P63/mmc Co(0001) on P4/nmm PbClF(001), fit 2 | r2SCAN+rVV10 (remark: this method failed a lab check: work of separation) | separation work: 0.568 J/m^2
Mg2SiO4 (010)/SiO2 (001) [P4_12_12] | r2SCAN+rVV10 with HSE06 band edges | conduction band discontinuity ΔE_c (positive if higher in Mg2SiO4): 0.770 eV
Pbam Y4C5(010) on P63/mmc BN(0001), fit 2 | r2SCAN+rVV10 (remark: this method failed a lab check: work of separation) | separation work: 0.613 J/m^2
CdTe (110) covered by NaCl (100) | r2SCAN+rVV10 | separation work: 0.160 J/m^2 | shortest film–substrate distance: 3.27 Å | interfacial dipole energy: -0.0622 eV
CaO (100) covered by Cu (100) | r2SCAN+rVV10 | shortest film–substrate distance: 2.16 Å | interfacial dipole energy: 2.18 eV
CuBeAlSi2S7 (space group P61) | r²SCAN | E_form: -0.83 eV atom⁻¹
CoFe2Mn3Ni3 (space group P4mm) | r²SCAN | maximum atomic magnetic moment μ_max: 3.77 μ_B | J_s: 2.30 T | abs((N_↑ − N_↓)/(N_↑ + N_↓)) at E_F: 44 % | energy change from FM to the most stable non-FM ordering: 8 meV per magnetic atom
P31c Si3N4(10-10) on F-43m ZnS(110) | r2SCAN+rVV10 | separation work: 1.74 J/m^2 | shortest film–substrate distance: 1.98 Å | interfacial dipole energy: -0.938 eV